Relaxed structures from a DFT study of Ru on Si's site at the Lomer edge dislocation in Si (Fd-3m)

They can include metastable forms and reference structures, such as a clean host or a free molecule. Learned potentials proposed many of the starting structures, and made any amorphous part.

The defect in the dipole's cell (RuSi559, charge -1, net moment 1 μB), relaxed in r2SCAN:
560
Lattice="19.118 -19.3038 -1.9265 19.1181 19.3038 1.9234 0 0 15.3992" pbc="T T T"
Si 19.194 -17.246 -0.003
Si 21.212 -15.864 -0.003
Si 17.383 -15.84 -0.003
Si 15.892 -11.676 -0.002
Si 19.626 -11.736 -0.003
Si 23.467 -11.729 -0.003
Si 12.122 -11.558 -0.003
Si 25.448 -10.365 -0.003
Si 14.045 -10.293 -0.002
Si 17.782 -10.313 -0.002
Si 21.55 -10.341 -0.003
Si 8.273 -6.473 -0.001
Si 12.115 -6.471 -0.002
Si 15.829 -6.305 -0.002
Si 19.54 -6.179 -0.003
Si 23.404 -6.154 -0.003
Si 27.356 -6.029 -0.003
Si 31.28 -6.041 -0.003
Si 10.194 -5.238 -0.001
Si 6.49 -5.023 -0.001
Si 13.898 -5.022 -0.002
Si 17.581 -4.81 -0.003
Si 21.404 -4.788 -0.003
Si 25.297 -4.727 -0.004
Si 33.34 -4.74 -0.003
Si 29.329 -4.577 -0.003
Si 9.002 -1.244 -0.002
Si 11.384 -1.244 -0.001
Si 5.409 -0.764 -0.001
Si 14.974 -0.762 -0.002
Si 1.537 -0.707 -0.001
Si 18.845 -0.693 -0.002
Si 35.899 -0.664 -0.004
Si 26.706 -0.647 -0.002
Si 22.79 -0.526 -0.003
Si 31.951 -0.542 -0.003
Si 24.047 2.058 1.79
Si 18.846 -18.591 1.922
Si 17.574 -14.483 1.922
Si 21.391 -14.493 1.922
Si 19.527 -13.104 1.922
Si 23.393 -13.132 1.922
Si 15.821 -12.989 1.923
Si 10.193 -9.013 1.924
Si 14.049 -9.008 1.923
Si 17.786 -8.976 1.922
Si 21.553 -8.948 1.921
Si 25.45 -8.928 1.922
Si 29.313 -8.925 1.922
Si 8.261 -7.748 1.924
Si 12.124 -7.747 1.924
Si 15.893 -7.619 1.923
Si 19.63 -7.551 1.92
Si 23.471 -7.56 1.92
Si 27.379 -7.479 1.921
Si 10.195 -3.992 1.924
Si 6.583 -3.721 1.924
Si 13.807 -3.72 1.924
Si 17.398 -3.451 1.921
Si 21.245 -3.396 1.907
Si 25.185 -3.328 1.922
Si 33.467 -3.34 1.922
Si 29.341 -3.137 1.941
Si 8.505 -2.477 1.924
Si 11.884 -2.478 1.924
Si 4.986 -2.098 1.924
Si 15.405 -2.096 1.922
Si 19.206 -2.041 1.917
Si 23.098 -1.97 1.898
Si 35.57 -2.019 1.921
Si 27.12 -1.93 1.926
Si 31.573 -1.899 1.923
Si 7.936 1.897 1.923
Si 12.446 1.896 1.923
Si 3.935 2.024 1.924
Si 16.445 2.026 1.923
Si 20.297 2.074 1.919
Si 34.513 2.102 1.92
Si 27.598 2.46 1.901
Si 30.99 2.483 1.92
Si 10.191 3.111 1.924
Si 6.041 3.345 1.923
Si 14.339 3.344 1.924
Si 18.282 3.445 1.926
Si 22.109 3.477 1.926
Si 25.657 3.684 1.898
Si 32.915 3.724 1.922
Si 29.286 3.98 1.917
Si 8.256 7.486 1.923
Si 12.13 7.484 1.924
Si 16.036 7.571 1.924
Si 19.875 7.567 1.924
Si 23.61 7.621 1.921
Si 27.377 7.744 1.921
Si 10.194 8.928 1.923
Si 14.058 8.934 1.924
Si 17.954 8.96 1.924
Si 21.723 8.985 1.923
Si 25.454 9.008 1.923
Si 29.308 9.01 1.923
Si 23.681 12.994 1.922
Si 16.113 13.138 1.923
Si 19.976 13.109 1.923
Si 18.114 14.499 1.923
Si 21.929 14.488 1.923
Si 19.195 -17.246 3.847
Si 21.212 -15.864 3.847
Si 17.385 -15.84 3.847
Si 15.892 -11.676 3.848
Si 19.626 -11.735 3.847
Si 23.467 -11.729 3.846
Si 12.121 -11.559 3.846
Si 25.448 -10.365 3.846
Si 14.044 -10.294 3.847
Si 17.781 -10.313 3.847
Si 21.549 -10.34 3.846
Si 8.273 -6.473 3.849
Si 12.115 -6.472 3.849
Si 15.829 -6.306 3.847
Si 19.542 -6.177 3.841
Si 23.401 -6.156 3.845
Si 27.355 -6.034 3.848
Si 10.194 -5.238 3.849
Si 6.491 -5.023 3.849
Si 13.898 -5.022 3.848
Si 17.581 -4.81 3.845
Si 21.406 -4.781 3.834
Si 25.294 -4.732 3.841
Si 33.339 -4.739 3.847
Si 9.003 -1.243 3.848
Si 11.385 -1.244 3.849
Si 5.409 -0.764 3.849
Si 14.979 -0.762 3.847
Si 1.537 -0.707 3.849
Si 18.855 -0.702 3.844
Si 22.73 -0.657 3.84
Si 35.9 -0.664 3.846
Si 26.665 -0.553 3.823
Si 31.956 -0.541 3.845
Si 7.544 0.545 3.849
Si 12.842 0.546 3.848
Si 3.602 0.669 3.849
Si 16.786 0.671 3.846
Si 20.662 0.721 3.838
Si 24.531 0.779 3.785
Si 34.09 0.769 3.846
Si 28.11 1.245 3.836
Si 30.493 1.246 3.843
Si 10.192 4.574 3.849
Si 6.167 4.743 3.848
Si 14.216 4.742 3.849
Si 21.916 4.824 3.849
Si 25.597 5 3.826
Si 33.012 5.026 3.846
Si 29.303 5.232 3.84
Si 8.23 6.038 3.848
Si 12.155 6.036 3.849
Si 23.679 6.305 3.844
Si 27.377 6.459 3.84
Si 31.223 6.469 3.844
Si 17.955 10.349 3.849
Si 21.723 10.32 3.848
Si 25.456 10.293 3.847
Si 14.059 10.368 3.849
Si 16.038 11.736 3.849
Si 19.879 11.742 3.848
Si 23.613 11.681 3.848
Si 12.135 11.818 3.85
Si 22.118 15.845 3.848
Si 18.293 15.87 3.848
Si 20.309 17.252 3.847
Si 31.283 -6.046 3.854
Si 29.33 -4.59 3.856
Si 18.107 4.814 3.85
Si 16.107 6.171 3.85
Si 19.97 6.203 3.852
Si 24.106 2.091 5.747
Si 18.846 -18.59 5.772
Si 17.575 -14.483 5.772
Si 21.392 -14.493 5.772
Si 19.528 -13.103 5.772
Si 23.393 -13.132 5.771
Si 15.822 -12.989 5.773
Si 10.189 -9.019 5.773
Si 14.048 -9.01 5.773
Si 17.786 -8.974 5.77
Si 21.551 -8.948 5.771
Si 25.448 -8.929 5.772
Si 29.312 -8.926 5.773
Si 12.121 -7.75 5.773
Si 8.261 -7.749 5.774
Si 15.891 -7.62 5.772
Si 23.469 -7.561 5.77
Si 19.631 -7.549 5.767
Si 27.376 -7.481 5.772
Si 10.194 -3.992 5.773
Si 6.583 -3.721 5.774
Si 13.806 -3.72 5.773
Si 17.393 -3.454 5.771
Si 21.222 -3.425 5.769
Si 25.166 -3.336 5.768
Si 33.461 -3.339 5.771
Si 29.311 -3.112 5.77
Si 8.505 -2.476 5.773
Si 11.883 -2.478 5.774
Si 4.986 -2.098 5.774
Si 15.403 -2.096 5.772
Si 19.201 -2.046 5.77
Si 23.061 -2.006 5.767
Si 35.567 -2.018 5.771
Si 27.057 -1.886 5.763
Si 31.565 -1.892 5.771
Si 7.937 1.897 5.773
Si 12.449 1.896 5.773
Si 3.935 2.024 5.774
Si 16.453 2.023 5.772
Si 20.312 2.056 5.769
Si 34.515 2.102 5.77
Si 27.616 2.475 5.765
Si 30.995 2.478 5.769
Si 10.193 3.111 5.773
Si 6.042 3.345 5.773
Si 14.345 3.343 5.773
Si 18.294 3.439 5.772
Si 22.122 3.462 5.767
Si 25.695 3.721 5.765
Si 32.917 3.724 5.771
Si 29.304 3.991 5.769
Si 8.256 7.486 5.773
Si 12.13 7.484 5.774
Si 16.036 7.571 5.775
Si 19.876 7.567 5.776
Si 23.613 7.619 5.769
Si 27.373 7.736 5.767
Si 10.194 8.928 5.774
Si 14.058 8.935 5.775
Si 17.954 8.96 5.776
Si 21.724 8.983 5.772
Si 25.455 9.007 5.772
Si 29.305 9.006 5.77
Si 23.681 12.994 5.773
Si 16.112 13.139 5.774
Si 19.976 13.11 5.773
Si 18.113 14.499 5.773
Si 21.929 14.488 5.773
Si 19.195 -17.246 7.697
Si 21.212 -15.864 7.697
Si 17.385 -15.84 7.697
Si 15.893 -11.674 7.697
Si 19.626 -11.735 7.697
Si 23.466 -11.729 7.696
Si 12.121 -11.56 7.7
Si 25.447 -10.365 7.696
Si 14.044 -10.294 7.698
Si 17.783 -10.31 7.697
Si 21.549 -10.34 7.696
Si 8.273 -6.473 7.698
Si 12.114 -6.472 7.697
Si 15.827 -6.307 7.697
Si 19.534 -6.186 7.697
Si 23.398 -6.159 7.697
Si 27.35 -6.031 7.696
Si 31.275 -6.035 7.696
Si 10.193 -5.238 7.698
Si 6.49 -5.023 7.698
Si 13.897 -5.023 7.697
Si 17.579 -4.811 7.697
Si 21.398 -4.796 7.697
Si 25.289 -4.731 7.696
Si 33.336 -4.737 7.696
Si 29.314 -4.569 7.696
Si 9.003 -1.243 7.698
Si 11.386 -1.244 7.699
Si 5.409 -0.764 7.699
Si 14.979 -0.763 7.697
Si 1.537 -0.707 7.699
Si 18.853 -0.706 7.697
Si 22.727 -0.662 7.697
Si 35.899 -0.663 7.696
Si 26.664 -0.546 7.697
Si 31.955 -0.541 7.696
Si 7.544 0.545 7.698
Si 12.843 0.545 7.698
Si 3.602 0.67 7.699
Si 16.787 0.67 7.697
Si 20.661 0.717 7.697
Si 24.53 0.774 7.697
Si 34.091 0.769 7.696
Si 28.114 1.249 7.696
Si 30.497 1.248 7.697
Si 10.193 4.573 7.698
Si 6.167 4.743 7.698
Si 14.219 4.74 7.698
Si 18.114 4.807 7.697
Si 21.931 4.812 7.697
Si 25.603 5.017 7.697
Si 33.012 5.025 7.696
Si 29.307 5.234 7.697
Si 8.23 6.037 7.698
Si 12.156 6.035 7.698
Si 16.112 6.167 7.698
Si 19.979 6.195 7.698
Si 23.679 6.31 7.697
Si 27.385 6.468 7.697
Si 31.226 6.472 7.696
Si 21.725 10.318 7.697
Si 25.456 10.291 7.697
Si 14.06 10.367 7.701
Si 17.954 10.352 7.698
Si 16.037 11.737 7.698
Si 19.88 11.741 7.698
Si 23.614 11.68 7.697
Si 12.137 11.815 7.703
Si 22.116 15.845 7.698
Si 18.29 15.871 7.698
Si 20.307 17.253 7.697
Si 18.846 -18.591 9.622
Si 17.574 -14.483 9.622
Si 21.391 -14.493 9.622
Si 19.527 -13.104 9.622
Si 23.393 -13.132 9.621
Si 15.822 -12.988 9.622
Si 10.192 -9.013 9.623
Si 14.049 -9.008 9.623
Si 17.786 -8.975 9.624
Si 21.552 -8.948 9.622
Si 25.448 -8.929 9.621
Si 29.313 -8.926 9.62
Si 8.261 -7.748 9.623
Si 12.124 -7.747 9.622
Si 15.893 -7.619 9.623
Si 23.469 -7.561 9.623
Si 19.631 -7.549 9.626
Si 27.377 -7.481 9.62
Si 10.194 -3.992 9.623
Si 6.583 -3.721 9.623
Si 13.806 -3.721 9.622
Si 17.392 -3.455 9.623
Si 21.222 -3.425 9.624
Si 25.165 -3.337 9.624
Si 33.461 -3.339 9.621
Si 29.312 -3.112 9.623
Si 8.505 -2.477 9.623
Si 11.883 -2.478 9.623
Si 4.986 -2.098 9.624
Si 15.402 -2.097 9.623
Si 19.201 -2.047 9.625
Si 23.061 -2.006 9.627
Si 35.567 -2.018 9.621
Si 27.057 -1.886 9.631
Si 31.564 -1.892 9.622
Si 7.937 1.896 9.623
Si 12.45 1.896 9.623
Si 3.935 2.024 9.623
Si 16.453 2.023 9.623
Si 20.312 2.056 9.625
Si 24.106 2.092 9.647
Si 34.516 2.103 9.621
Si 27.616 2.475 9.627
Si 30.994 2.478 9.625
Si 10.193 3.111 9.623
Si 6.042 3.344 9.623
Si 14.345 3.343 9.623
Si 18.293 3.439 9.623
Si 22.121 3.462 9.628
Si 25.694 3.721 9.628
Si 32.916 3.724 9.622
Si 29.304 3.991 9.625
Si 8.255 7.486 9.623
Si 12.13 7.483 9.623
Si 16.038 7.569 9.622
Si 19.875 7.567 9.619
Si 23.613 7.618 9.625
Si 27.373 7.736 9.628
Si 10.194 8.927 9.623
Si 14.061 8.93 9.622
Si 17.954 8.96 9.62
Si 21.725 8.983 9.622
Si 25.455 9.007 9.623
Si 29.305 9.006 9.624
Si 23.681 12.994 9.622
Si 16.109 13.14 9.623
Si 19.975 13.11 9.622
Si 18.112 14.499 9.622
Si 21.928 14.488 9.622
Si 19.194 -17.246 11.547
Si 21.212 -15.864 11.546
Si 17.383 -15.84 11.547
Si 15.892 -11.676 11.547
Si 19.626 -11.736 11.547
Si 23.467 -11.729 11.546
Si 12.122 -11.557 11.549
Si 25.448 -10.365 11.547
Si 14.046 -10.293 11.547
Si 17.782 -10.313 11.548
Si 21.55 -10.34 11.547
Si 8.273 -6.473 11.548
Si 12.115 -6.472 11.548
Si 15.829 -6.306 11.548
Si 23.4 -6.157 11.548
Si 27.355 -6.034 11.544
Si 31.284 -6.046 11.539
Si 10.194 -5.238 11.548
Si 6.49 -5.023 11.548
Si 13.899 -5.022 11.548
Si 17.581 -4.81 11.549
Si 33.339 -4.74 11.545
Si 29.33 -4.59 11.537
Si 9.003 -1.243 11.548
Si 11.385 -1.244 11.548
Si 5.409 -0.764 11.548
Si 14.979 -0.763 11.548
Si 1.538 -0.707 11.548
Si 35.9 -0.664 11.546
Si 31.956 -0.541 11.548
Si 7.544 0.545 11.548
Si 12.842 0.546 11.548
Si 3.602 0.669 11.549
Si 16.786 0.671 11.549
Si 34.091 0.769 11.546
Si 10.192 4.573 11.548
Si 6.167 4.743 11.548
Si 14.216 4.741 11.548
Si 18.107 4.813 11.546
Si 21.915 4.825 11.545
Si 33.012 5.027 11.546
Si 8.23 6.037 11.548
Si 12.155 6.036 11.547
Si 16.108 6.169 11.547
Si 19.969 6.204 11.543
Si 31.223 6.468 11.549
Si 17.955 10.349 11.546
Si 21.723 10.32 11.546
Si 25.456 10.293 11.547
Si 14.061 10.366 11.544
Si 16.038 11.735 11.546
Si 19.879 11.742 11.546
Si 23.613 11.681 11.546
Si 12.137 11.815 11.543
Si 22.116 15.845 11.547
Si 18.29 15.87 11.547
Si 20.307 17.252 11.547
Si 19.542 -6.177 11.552
Si 21.406 -4.781 11.559
Si 25.294 -4.733 11.551
Si 18.854 -0.702 11.55
Si 22.729 -0.657 11.553
Si 26.665 -0.553 11.571
Si 20.661 0.721 11.555
Si 24.53 0.779 11.609
Si 28.11 1.245 11.556
Si 30.493 1.246 11.551
Si 25.597 5 11.568
Si 29.302 5.231 11.555
Si 23.679 6.304 11.551
Si 27.377 6.459 11.554
Si 18.845 -18.591 13.472
Si 17.575 -14.483 13.472
Si 21.391 -14.493 13.471
Si 19.527 -13.104 13.472
Si 23.393 -13.132 13.471
Si 15.821 -12.99 13.472
Si 10.192 -9.013 13.473
Si 14.049 -9.008 13.472
Si 17.786 -8.976 13.472
Si 21.553 -8.948 13.472
Si 25.45 -8.928 13.471
Si 29.313 -8.926 13.471
Si 8.261 -7.748 13.473
Si 12.123 -7.747 13.473
Si 15.893 -7.619 13.473
Si 19.63 -7.551 13.473
Si 23.471 -7.56 13.473
Si 27.378 -7.479 13.472
Si 10.194 -3.992 13.473
Si 6.583 -3.721 13.473
Si 13.808 -3.719 13.473
Si 17.398 -3.451 13.473
Si 21.245 -3.396 13.486
Si 25.185 -3.328 13.47
Si 33.468 -3.341 13.471
Si 29.341 -3.136 13.453
Si 8.505 -2.477 13.473
Si 11.884 -2.478 13.473
Si 4.986 -2.098 13.474
Si 15.405 -2.096 13.473
Si 19.206 -2.041 13.478
Si 23.098 -1.97 13.495
Si 35.57 -2.019 13.47
Si 27.121 -1.93 13.469
Si 31.573 -1.899 13.47
Si 7.936 1.897 13.473
Si 12.446 1.896 13.473
Si 3.934 2.024 13.473
Si 16.445 2.026 13.472
Si 20.297 2.073 13.475
Si 34.513 2.102 13.472
Si 27.598 2.459 13.492
Si 30.991 2.483 13.473
Si 10.191 3.111 13.473
Si 6.041 3.344 13.473
Si 14.34 3.344 13.473
Si 18.282 3.444 13.469
Si 22.108 3.477 13.468
Si 25.657 3.683 13.497
Si 32.915 3.725 13.47
Si 29.286 3.979 13.478
Si 8.256 7.486 13.473
Si 12.13 7.484 13.472
Si 16.036 7.571 13.472
Si 19.875 7.567 13.47
Si 23.61 7.621 13.473
Si 27.377 7.744 13.473
Si 10.194 8.928 13.472
Si 14.058 8.934 13.472
Si 17.953 8.96 13.471
Si 21.723 8.985 13.471
Si 25.454 9.008 13.472
Si 29.308 9.01 13.471
Si 23.681 12.994 13.472
Si 16.112 13.138 13.472
Si 19.976 13.109 13.472
Si 18.113 14.499 13.472
Si 21.928 14.488 13.472
Si 24.046 2.058 13.603
Si 7.544 0.545 15.398
Si 12.839 0.546 15.398
Si 3.602 0.669 15.398
Si 16.779 0.673 15.397
Si 20.647 0.733 15.397
Ru 24.642 0.715 15.396
Si 34.087 0.766 15.395
Si 28.1 1.195 15.396
Si 30.492 1.249 15.396
Si 10.191 4.573 15.398
Si 6.167 4.743 15.398
Si 14.216 4.742 15.398
Si 18.107 4.812 15.397
Si 21.913 4.824 15.397
Si 25.603 5.02 15.397
Si 33.012 5.026 15.396
Si 29.303 5.234 15.397
Si 8.23 6.038 15.398
Si 12.154 6.037 15.398
Si 16.107 6.17 15.398
Si 19.97 6.204 15.397
Si 23.675 6.308 15.397
Si 27.383 6.469 15.397
Si 31.224 6.47 15.396
Si 17.955 10.349 15.397
Si 21.723 10.32 15.397
Si 25.456 10.292 15.397
Si 14.059 10.368 15.397
Si 16.038 11.735 15.397
Si 19.879 11.742 15.397
Si 23.613 11.681 15.397
Si 12.136 11.818 15.396
Si 22.118 15.845 15.397
Si 18.293 15.87 15.397
Si 20.309 17.252 15.397
